DFT results

We ran r2SCAN+D3(BJ) on an atomically thin sheet of monoclinic Ge<sub>2</sub>PtSe<sub>2</sub>Te<sub>2</sub> (C2/m, monoclinic) (1 monolayer) and found that its IP is 5.70 eV.
When tetragonal Ba<sub>4</sub>SbBiO(100) surface (I4mm, tetragonal) (10.4 Å thick layer) is calculated with r2SCAN, the IP is 2.27 eV.
When monoclinic Ba<sub>2</sub>Y<sub>2</sub>O<sub>5</sub>(010) surface (C2/m, monoclinic) (6.4 Å thick layer) is calculated with HSE12, the IP is 4.43 eV.
When cubic CaYIr(110) surface (F-43m, cubic) (16.6 Å thick layer) is calculated with vdW-DF-cx, the IP is 2.34 eV.
We ran LDA on an atomically thin sheet of monoclinic ordered W<sub>0.5</sub>Mo<sub>0.5</sub>S<sub>2</sub> (Pc, monoclinic) (2L) and found that its IP is 5.68 eV.
When monoclinic BeHg<sub>5</sub>Te<sub>6</sub>(010) surface (Cm, monoclinic) (20.2 Å thick layer) is calculated with SCAN, the IP is 4.99 eV.
We ran HSE06 on Ag<sub>Mn</sub> in a sheet of Ca<sub>2</sub>MnI<sub>6</sub> (1-in-4 replacement) (remark: doubtful: the cell's symmetry or starting geometry may have kept it from a lower structure) and found that its IP is 6.71 eV.
When the (11-20) surface of SnSi8C (R3m) (3.8 Å film) is calculated with PBEsol, the IP is 5.07 eV.
We ran HSE06 on the (100) surface of Ba4BiI5 (Immm) (10.3 Å film) and found that its IP is 3.54 eV.
When trigonal BaMnP<sub>2</sub>Se<sub>8</sub>(11-20) surface (P-3, trigonal) (9.1 Å thick layer) is calculated with r2SCAN, the IP is 5.49 eV.
We ran AM05 on orthorhombic K<sub>2</sub>PdS<sub>2</sub>(010) surface (Cmc2<sub>1</sub>, orthorhombic) (17.2 Å thick layer) and found that its IP is 2.84 eV.
When cubic Ba<sub>2</sub>OsH<sub>6</sub>(111) surface (Fm-3m, cubic) (18.4 Å thick layer) is calculated with PBEsol, the IP is 2.71 eV.